DFT results

| Formula | Case | Theory | Remark | Result |
|---|---|---|---|---|
| hydroxylated α-Al2O3(0001) with 15.3 bridging OH per nm² | reaction O-AlMe(OiPr)* + N2O → O-Al(OMe)(OiPr)* + N2 (oxidant's insertion; following O-H* + AlMe2(OiPr) → O-AlMe(OiPr)* + CH4; the grafted Al is bonded to one O and one OH of the surface), 1.37 nm² supercell | r2SCAN+rVV10 | - | ΔZPE‡ relative to the adsorbed pre-reaction complex -0.06 eV; ΔE_ZPE of the TS, referenced to infinitely separated reactants -0.04 eV; ΔE_ZPE for reactant adsorption before reaction 0.01 eV; zero-point contribution to the reaction energy, with reactants and products each at infinite separation 0.02 eV |
| 2×1-reconstructed diamond(001) surface, otherwise fully H-terminated | reaction PH3(g) → PH2* + H* (dissociative adsorption) at the two atoms of one dimer (bare C and bare C), 1.01 nm² surface cell | r2SCAN+rVV10 | - | ΔE_ZPE of the intrinsic activation barrier (adsorbed state → TS) -0.11 eV; ZPE contribution to the saddle-point energy relative to the separated reactants -0.07 eV; ΔE_ZPE of adsorption, prior to reaction 0.04 eV; ZPE contribution to the overall reaction energy, from the separated reactants to the product 0.20 eV |
| otherwise clean (110)-oriented InSb surface | reaction C2H5* → H* + C2H4(g) (β-hydride elimination; the group's β H atom goes to a surface Sb atom that is three or more bonds from its site) at two bonded surface atoms (In-C2H5 and bare Sb), 1.80 nm² surface cell | r2SCAN+rVV10 | - | zero-point correction to the activation barrier, from the start of the path -0.20 eV |
| bare Ti(0001) facet | reaction ZnEt2 → ZnEt* + Et* (dissociative adsorption), 1.19 nm² surface cell | r2SCAN+rVV10 | may bind too weakly, as it quenches the slab's magnetism in r2SCAN+rVV10; r2SCAN+rVV10's magnetism here may be an artefact | ΔE_ZPE of the intrinsic activation barrier (adsorbed state → TS) -0.09 eV; ΔE_ZPE of adsorption, prior to reaction -0.03 eV |
| amorphous SiO2 with 4.1 × 10¹⁴ F atoms/cm² | etch step (*O)3SiF + ClF3(g) → (*O)2SiF2 + *OClF2 (ClF3 breaking the Si-O back bond), 1.45 nm² slab cell, reaction at the Si with starting bonds of 1.56 Å to F and 1.61, 1.62 and 1.64 Å to O, of which the 1.64 Å one is cleaved | r2SCAN+rVV10 | one patch of a glass that a learned potential made; one site of one small amorphous model; the surface is metastable, as it has a lower form | vibrational zero-point correction to ΔE‡ with respect to the pre-reaction adsorption complex -0.01 eV; vibrational zero-point correction to the saddle-point energy relative to the infinitely separated reactants 0.01 eV; ΔZPE_ads (before reaction) 0.02 eV; ZPE(product) − ZPE(separated reactants) 0.02 eV |
| Ge(111), with one H on each top Ge atom | etch step (*Ge)GeH2Cl → *GeH + GeHCl(g) (GeHCl leaving), 1.25 nm² cell | r2SCAN+rVV10 | the saddle covers only part of the step | zero-point energy change from initial to transition state -0.08 eV |
| β-Si3N4(0001) with 6.0 NH2 and 6.0 NH per nm² | reaction N-H* + SnMe4 → N-SnMe3* + CH4 (first ligand exchange), 1.50 nm² cell | r2SCAN+rVV10 | - | ΔZPE‡ relative to the adsorbed pre-reaction complex -0.12 eV; ΔE_ZPE of the TS, referenced to infinitely separated reactants -0.12 eV; ΔE_ZPE for reactant adsorption before reaction 0.00 eV; zero-point contribution to the reaction energy, with reactants and products each at infinite separation -0.05 eV |
| SnO2 (rutile, P4₂/mnm, clean (110) surface) | ligand transfer O* + SiF4 → O-SiF3* + F*, which hands F to a top Sn atom (originally bonded to 5 O), 1.29 nm² surface cell | r2SCAN+rVV10 | sensitive to the slab's thickness | change in zero-point energy from the adsorbed state to the transition state 0.00 eV; change in zero-point energy from the separated reactants to the transition state 0.03 eV; zero-point vibrational energy correction to the adsorption energy before reaction 0.03 eV; ZPE(product) − ZPE(separated reactants) 0.03 eV |
| fluorinated (10-10) facet of wurtzite-phase ZnO carrying 11.9 F per square nanometre | ligand transfer F* + SiF2Cl2 → Cl* + SiF3Cl, which hands Cl to a top Zn atom (originally bonded to 4 F and 1 O), 1.34 nm² surface cell | r2SCAN+rVV10 | the surface is metastable, as it has a lower form | change in zero-point energy from the adsorbed state to the transition state 0.00 eV; change in zero-point energy from the separated reactants to the transition state 0.02 eV; zero-point vibrational energy correction to the adsorption energy before reaction 0.02 eV; zero-point contribution to the reaction energy with reactants and products both at infinite separation 0.01 eV |
| a-Si2N2O with coverages of 1.7 nm⁻² for NH2, 3.4 nm⁻² for OH and 3.4 nm⁻² for NH | etch step (*N)(*O)2Si(OH) + H2O(g) + H2O(g) → (*N)(*O)Si(OH)2 + *OH + H2O(g) (H2O breaking the Si-O back bond, with a second H2O as the proton's relay), reacting Si initially has nearest neighbors O at 1.62, 1.63 and 1.63 Å and N at 1.71 Å and loses its bond to the one at 1.63 Å, 1.18 nm² cell | r2SCAN+rVV10 | one patch of a glass that a learned potential made; one site of one small amorphous model; the surface is metastable, as it has a lower form | vibrational zero-point correction to ΔE‡ with respect to the pre-reaction adsorption complex 0.04 eV; vibrational zero-point correction to the saddle-point energy relative to the infinitely separated reactants 0.26 eV; zero-point energy correction to the co-adsorption energy of the two reactant molecules 0.23 eV |
| clean GaAs(111)B-2×2 | reaction Si2H6(g) → SiH3* + SiH3* (dissociative adsorption) at two atoms of one trimer (bare As and bare As), 1.66 nm² cell | r2SCAN+rVV10 | - | ΔE_ZPE of the intrinsic activation barrier (adsorbed state → TS) -0.03 eV; ZPE contribution to the saddle-point energy relative to the separated reactants 0.00 eV; ΔE_ZPE of adsorption, prior to reaction 0.03 eV; ZPE contribution to the overall reaction energy, from the separated reactants to the product 0.04 eV |
| pristine amorphous HfO2 surface | etch step SF6(g) → F (on 1 Hf) + SF5 (on 1 Hf and 1 O) (SF6 breaking its S-F bond), 1.19 nm² surface cell | r2SCAN+rVV10 | one patch of a glass that a learned potential made | change in zero-point energy from the adsorbed state to the transition state -0.12 eV; change in zero-point energy from the separated reactants to the transition state -0.10 eV; zero-point vibrational energy correction to the adsorption energy before reaction 0.02 eV; ZPE(product) − ZPE(separated reactants) 0.02 eV |
| otherwise adsorbate-free Ge(111)-2×2 with adatoms | reaction H* + H* → H2(g) (recombinative desorption) at an adatom and the nearest rest atom (Ge-H and Sn-H), 1.66 nm² surface cell | r2SCAN+rVV10 | - | zero-point energy difference between transition state and initial state -0.07 eV; ZPE correction to the reaction energy, with separated products as the final state -0.10 eV |
| otherwise H-passivated Si(110) surface | reaction SnH3* + H* → SnH2* + H2(g) (elimination from an adsorbed fragment; the group's H leaves with the other site's H) at two bonded surface atoms (Ge-SnH3 and Ge-H), 1.25 nm² supercell | r2SCAN+rVV10 | - | ZPE correction to the forward activation energy -0.06 eV |
| AlN(0001) under H coverage | reaction B(C2H5)3(g) + H* → B(C2H5)2* + C2H6(g) (exchange with a surface group; the molecule's C atom bonds to the surface group's H atom, and the rest of the molecule stays on the surface) at a surface Al atom, 0.75 ML H (per top-layer atom), cell area 1.00 nm² | r2SCAN+rVV10 | - | ΔZPE‡ relative to the adsorbed pre-reaction complex 0.02 eV; ΔE_ZPE of the TS, referenced to infinitely separated reactants 0.03 eV; ΔE_ZPE for reactant adsorption before reaction 0.01 eV; zero-point contribution to the reaction energy, with reactants and products each at infinite separation 0.00 eV |